Pt impurity in Ni-Al compound NiAl [Pm-3m, no. 221] (rich conditions defined by equilibrium with the elemental solids or by vacancy formation energies falling to zero, other intermetallic or compound phases disregarded) was studied in RPBE on r²SCAN geometries (remark: the same calculation in r2SCAN missed its lab check), where its equilibrium activation energy Q for diffusion via Ni vacancies in the Ni-rich limit, measured from its lowest-energy site equals 3.67 eV and its equilibrium activation energy Q for diffusion via Ni vacancies in the Al-rich limit, measured from its lowest-energy site equals 2.53 eV.
Within RPBE on r²SCAN geometries, Fe impurity in nickel silicide (NiSi) [Pnma, no. 62] (rich conditions defined by equilibrium with the elemental solids or by vacancy formation energies falling to zero, other intermetallic or compound phases disregarded) (remark: the same calculation in r2SCAN missed its lab check; this route is in doubt) is found to have an equilibrium activation energy Q for diffusion via Ni vacancies in the Ni-rich limit, measured from its lowest-energy site of 4.28 eV and an equilibrium activation energy Q for diffusion via Ni vacancies in the Si-rich limit, measured from its lowest-energy site of 3.35 eV.